First-principles data

We ran DFT-HSE06 on Ti10TaNb (C2/m) ((001) in-plane biaxial strain of +3.6%) and found that its theoretical Eg is 0.0 eV. We ran SG4 on Al3Sb2Se (Immm) (lattice parameters set to Sc3Sb2Se values) and found that its theoretical Eg is 0.0 eV. When Cu2Se3 (Cmcm) is calculated with DFT-HSE06, the theoretical Eg is 0.0 eV. We ran DFT-HSE06 on MoSbF6 (R-3) and found that its theoretical Eg is 3.5 eV. We ran DFT-HSE06 on Fe2TeSeS2 (Pm) (under 4 GPa) (remark: doubtful) and found that its theoretical Eg is 0.4 eV. When Y2CrPt3Si4 (P-4m2) is calculated with DFT-PBEsol, the theoretical Eg is 0.0 eV. When CaAgF4 (I4/mcm) is calculated with optB88-vdW, the theoretical Eg is 0.0 eV. We ran vdW-DF-cx on MnZn3Te2Se2 (Cmm2) (remark: not the ground state) and found that its theoretical Eg is 0.7 eV. When CsVN2 (Fd-3m) ([110] axis strained uniaxially by -0.5%) is calculated with DFT (LDA), the theoretical Eg is 0.5 eV. When C6H8As2 (P2_1/c) (under 8 GPa) is calculated with DFT (LDA), the theoretical Eg is 0.7 eV. When C28H14O6 (P2_1/c) is calculated with r²SCANh, the theoretical Eg is 1.1 eV. Measurements on unstrained ZnS (4H, P63mc) find a band gap of 3.85 eV. When 4H-ZnS (P6_3mc) ((11-20) in-plane biaxial strain of +1%) is calculated with DFT-r2SCAN, the theoretical Eg is 2.6 eV.